LAK on r2SCAN geometries gives an In atom (neighbours O at 2.08, 2.17, 2.35 and 2.48 Å; nearest metal Ga at 2.97 Å; 1.99 Å from the defect) with the most spin in its sphere at an O vacancy holding one H (charge 0; as H on metal; the missing O was bonded to 1 In, 1 Ga and 1 Zn; nearest metals Ga at 1.8 Å, In at 2.0 Å, Zn at 2.5 Å, Zn at 2.8 Å and Ga at 3.6 Å) in amorphous InGaZnO4 (remark: a learned potential made the glass; it may ionize in a larger cell; this form is never the stable one in HSE06) an integrated s spin density within the atom's PAW sphere of 0.192 electrons, a p contribution to the atom's net spin in its projector augmented-wave (PAW) sphere of 0.080 electrons and a net spin of d character in the atom's projector augmented-wave sphere of 0.003 electrons.